First-principles data

- OH-terminated α-cristobalite SiO2(101) with 4.9 single Si-OH groups per nm², band of the bend of OH bonded to Si (the lower in wavenumber of 2 such; one mode per cell) at the reacting site after the step Mg-O-H* + Hf(NMe2)4 → Mg-O-Hf(NMe2)3* + HNMe2 (earlier: MgCp2 binds at O-H and loses Cp as CpH, then H2O replaces the grafted group's Cp with OH, releasing CpH), 1.6 nm² surface cell: rev-vdW-DF2 (remark: not checked against measurements; the product may have lower forms) surface-normal component of the infrared intensity per cell 3.4 km/mol
- AlN(10-10) fully covered with Al–NH2 and N–H groups (one adsorbate per top-layer Al or N), band of the bend of NH bonded to three Al (the higher in wavenumber of 2 such; one mode per cell) at the reacting site after the step N-H* + MoO2Cl2 → N-MoO2Cl* + HCl, 0.9 nm² surface cell: r2SCAN+rVV10 (remark: not checked against measurements; the product may have lower forms) surface-normal component of the infrared intensity per cell 1.3 km/mol
- bare Ir(111), band of the antisymmetric N-C stretch of CH3 bonded to N (mixed with the rock of CH3 bonded to N; the higher in wavenumber of 2 such; one mode per cell) at the reacting site before the step SiMe3* → SiMe2* + Me* (earlier: SiMe3(NMe2) dissociates at its bond to NMe2), 1.0 nm² cell: rev-vdW-DF2 (remark: not checked against measurements) surface-normal component of the infrared intensity per cell 0.0 km/mol
- hydroxylated monoclinic HfO2(001), with 7.6 bridging OH per nm², band of the bend of OH bonded to two Hf (the 3rd highest in wavenumber of 3 such; 3 modes per cell) at the reacting site before the step O-H* + O-HfCl3* → (O)2HfCl2* + HCl (earlier: HfCl4 binds at O-H and loses Cl as HCl; one surface proton had also moved), 1.1 nm² cell: PBEsol (remark: not checked against measurements) surface-normal component of the infrared intensity per cell 46 km/mol
- amorphous InGaZnO4 with 6.9 OH per nm², band of the antisymmetric C-H stretch of CH3 bonded to C (4 modes per cell) at the reacting site after the step O-AlMe(OiPr)* + H2O → O-Al(OH)(OiPr)* + CH4 (earlier: AlMe2(OiPr) monomer binds at O-H and loses Me as CH4), 1.2 nm² cell: r2SCAN+rVV10 (remark: not checked against measurements; one small patch, and a learned potential made the glass; the product may have lower forms) surface-normal component of the infrared intensity per cell 13 km/mol
- β-Si3N4(0001) with 6.0 NH2 and 6.0 NH per nm², band of the bend of CH bonded to two C (the 5th highest in wavenumber of 9 such; 2 modes per cell) at the reacting site after the step N-H* + SiPh(OMe)3 → N-SiPh(OMe)2* + MeOH, 1.5 nm² cell: PBEsol (remark: not checked against measurements; the product may have lower forms; rough, from few k-points) infrared intensity per cell, sum of the two in-plane polarizations 5.3 km/mol
- Si(001)-(2×1):H surface (termination intact outside the sites involved), band of the antisymmetric Ge-H stretch of GeH2 bonded to Ge and Si (one mode per cell) at the reacting site after the step Ge2H6(g) → Ge2H5* + H* (at the two atoms of one dimer (bare Si and bare Si)), 2.4 nm² surface cell: r2SCAN+rVV10 (remark: not checked against measurements; the product may have lower forms) surface-normal component of the infrared intensity per cell 20 km/mol
- otherwise clean Ge(001)-2×1, band of the bend of GeH bonded to three Ge (2 modes per cell) at the reacting site before the step I* + H* → HI(g) (at facing atoms of two dimer rows (Ge-I and Ge-H)), 2.6 nm² cell: PBEsol (remark: not checked against measurements) surface-normal component of the infrared intensity per cell 0.1 km/mol